First-principles data

At the r2SCAN+rVV10 level, the band of the symmetric Si-Cl stretch of Cl bonded to Si (one mode per cell) at the reacting site after the step O-H* + Si2Cl6 → O-Si(SiCl3)Cl2* + HCl (SiCl3 = trichlorosilyl) on amorphous SiO2 with 4.1 OH/nm² (lateral cell size 1.5 nm²) (remark: one small patch, and a learned potential made the glass; the product may have lower forms; less sure, as it couples to atoms that were held) shows a weight of the assigned motion in the band of 74 %.
At the r2SCAN+rVV10 level, the band of the skeletal bend at Hf bonded to F and six O (mixed with the W-O stretch of O bonded to three Hf and W; the highest in wavenumber of 4 such; one mode per cell) at the reacting site after the step O-H* + WF6 → O-WF5* + HF on hydroxylated (-111) face of monoclinic-phase HfO2 with singly coordinated OH at 2.3 nm⁻² and bridging OH at 2.3 nm⁻² (lateral cell size 1.3 nm²) (remark: the product may have lower forms) shows a weight of the assigned motion in the band of 44 %.